Calculated properties

crystal & system & functional & remark & result \\
\hline
loss of one H atom from adsorbed CH3C(C)CCH3 to the Ru(0001) surface, leaving CH3C(C)CCH2* and H* & - & harmonic transition-state theory on optB88-vdW//rev-vdW-DF2 & the same calculation in rev-vdW-DF2 missed its lab check on barriers & log10(k_f/s⁻¹) at 200 °C 9.7; log10(k_f/s⁻¹) at 300 °C 10.2; log10(k_f/s⁻¹) at 400 °C 10.7; log10 of the reverse rate constant in s⁻¹ at 300 °C, per site at unit coverages 7.4 \\
step MoF6* + H* → MoF5* + HF* on Mo(110) with a preadsorbed H coverage of 10.7 nm⁻² & 1.12 nm² surface supercell & harmonic transition-state theory on RPBE//rev-vdW-DF2 & a bond is so stretched that an adsorbate may be little more than its pieces; an adsorbed state may be short-lived; a ligand has nearly left the adsorbed molecule; may be too fast, as any rise to the separated fragments isn't counted & lg(k_f/s⁻¹) at 200 °C, site-normalised, unit coverages -2.3; lg(k_f/s⁻¹) at 300 °C, site-normalised, unit coverages 0.3; lg(k_f/s⁻¹) at 400 °C, site-normalised, unit coverages 2.1 \\